DFT results

According to DFT-PBE, V3Cr3Ga2 [Pmm2] (+2.25% shear strain between [001] and [010]) has a calculated band gap Eg of 0.0 eV.